Simulation summary

Task: estimate the r2SCAN+rVV10 result for the (0001) surface of As4S3 (R-3m) (remark: perhaps lowered by a distortion).
Answer: surface energy σ 0.4 J/m2